Computed values

Ba-Ir-Sn compound Ba4IrSn (C2/c, #15)
functional: DFT (r2SCAN)
electric field gradient V_zz at Sn: 11.7 ×10²¹ V/m²
Sn quadrupolar asymmetry parameter η_Q: 0.37

lanthanum magnesium gold germanide La2MgAu3Ge4 (P-4m2, #115)
functional: DFT (r2SCAN)
electric field gradient V_zz at La: 6.11 ×10²¹ V/m²
La quadrupolar asymmetry parameter η_Q: 0.21
abs(C_Q) for La: 30.4 MHz
highest La NQR frequency: 6.49 MHz
electric field gradient V_zz at Mg: -1.01 ×10²¹ V/m²
Mg quadrupolar asymmetry parameter η_Q: 0.00